DFT results

ilmenite-type zinc metagermanate (0001) was studied in r²SCAN, where its surface energy equals 0.62 J/m2.
Pt₂As (0001) [#194] was studied in r²SCAN, where its surface energy equals 1.22 J/m2.
Ag₈PbMg₁₆CdGa₆S₃₂ (110) [#1] was studied in r²SCAN (remark: may be polar), where its surface energy equals 0.58 J/m2.
Within r²SCAN, the (10-3) surface of K7La5H2O10 [C2/m] is found to have a surface energy of 0.47 J/m2.
Within r²SCAN, CsAlAs₂SeS₄ (11-1) [#1] is found to have a surface energy of 0.30 J/m2.
The (010) surface of Nd11Ni4In9 [Cmmm] (no spin) was studied in r²SCAN, where its surface energy equals 1.15 J/m2.
The (010) surface of Cs2PtTe2 [C2/m] was studied in r²SCAN+rVV10, where its surface energy equals 0.42 J/m2.
The (100) surface of Li2CuAl [Pmmm] was studied in PBEsol, where its surface energy equals 0.66 J/m2.
Within r²SCAN, Cu₃Se₂ (201) [#113] is found to have a surface energy of 0.46 J/m2.
Within r²SCAN+rVV10, Sr₄ThO₄N (001) [#139] is found to have a surface energy of 0.55 J/m2.
Within r²SCAN, LaFeOsSi₂ (105) [#119] is found to have a surface energy of 1.62 J/m2.
Zr₃AlGe₂Si₃ (010) [#63] was studied in r²SCAN, where its surface energy equals 1.51 J/m2.
KZn₈GaAl₁₀S₂₄ (010) [#1] was studied in r²SCAN (remark: may be polar), where its surface energy equals 0.65 J/m2.
ScZrC (311) [#216] was studied in r²SCAN, where its surface energy equals 1.78 J/m2.
Within r²SCAN, HfCd (001) [#123] is found to have a surface energy of 0.87 J/m2.
Within r²SCAN+rVV10, arsenopyrite-type rhodium diantimonide (11-1) is found to have a surface energy of 1.39 J/m2.
Within r²SCAN+rVV10, cesium-I (310) is found to have a surface energy of 0.10 J/m2.
The (310) surface plane of copper(III) oxide (Cu₂O₃) [#43] was studied in r²SCAN, where its surface energy equals 0.97 J/m2.
Within r²SCAN, Rb₃W₂Si₂N₈ (100) [#115] is found to have a surface energy of 1.06 J/m2.
BiAs₃O₉ (111) [#9] was studied in r²SCAN (remark: may be polar), where its surface energy equals 0.56 J/m2.
Within r²SCAN, Be₄BCl₃F₈ (010) [#38] is found to have a surface energy of 0.52 J/m2.
BaLaCuS₃ (012) [#62] was studied in r²SCAN, where its surface energy equals 0.60 J/m2.
Within r²SCAN, Ti₂MnFe (110) [#225] is found to have a surface energy of 1.94 J/m2.
KSc₂PaS₄ (01-18) [#166] was studied in r²SCAN, where its surface energy equals 0.58 J/m2.